Within LC-ωPBE-D3(BJ)/SMD//B3LYP-D4, Si-O bond breaking by HCl(aq) in SiO₂ modeled as a Si(OSiH₃)₂F-OSiH₃ cluster (associative mechanism, 3 additional explicit waters, preformed etchant complex at 1 mol/L) (remark: this method missed its lab check) is found to have an activation free energy at 25 °C (largest rise from the reactants or any earlier minimum) of 89.0 kJ/mol and a log10 of the pseudo-first-order Eyring rate constant per bond in s⁻¹ at 25 °C and 1 mol/L preassociated etchant of -2.8. Si-Si bond cleavage in SiH₂(OH)-Si(OH)₃ (a cluster model of silicon) by F⁻ in aqueous solution (associative attack at 1 molar etchant, with 3 more water molecules included explicitly) was studied in DLPNO-CCSD(T)/CBS//B3LYP-D4 plus ωB97M-V/SMD solvation (remark: this method missed its lab check), where its activation free energy at 25 °C (largest rise from the reactants or any earlier minimum) equals 78.0 kJ/mol and its log10 of the reaction rate per bond in 1/s from the Eyring equation at 25 °C with 1 M etchant equals -0.9. the aqueous cleavage of the Sn-O bond of Sn(CH3)(OH)2-OSn(OH)2CH3 (a cluster model of a tin-oxo resist) by water (hydrolysis in pure water, 3 additional explicit water molecules) was studied in LC-ωPBE-D3(BJ)/SMD//B3LYP-D4 (remark: this method missed its lab check; the metal has fewer neighbors than in many solids, so may react far more easily than its film; the metal may hold too few waters; ωB97M-V's barriers on metals are below measured ones; forms with a further bridge, which can be much lower, were left out), where its activation free energy at 25 °C (largest rise from the reactants or any earlier minimum) equals 20.5 kJ/mol and its log10 of the Eyring rate constant per bond (s⁻¹) in pure water at 25 °C equals 9.2. Within r2SCAN-D4/SMD//B3LYP-D4, the breaking of the Zr-O bond in a cluster model of ZrO₂, Zr(OH)₃-OZr(OH)₃, on reaction with H₂PO₄⁻ in the aqueous phase (3 additional explicit water molecules, 1 M etchant, pathway in which the metal first binds the incoming group) (remark: this method missed its lab check; the metal has fewer neighbors than in many solids, so may react far more easily than its film; the metal may hold too few waters; ωB97M-V's barriers on metals are below measured ones; forms with a further bridge, which can be much lower, were left out) is found to have an activation free energy at 25 °C (largest rise from the reactants or any earlier minimum) of 43.6 kJ/mol and a log10 of the reaction rate per bond in 1/s from the Eyring equation at 25 °C with 1 M etchant of 5.2.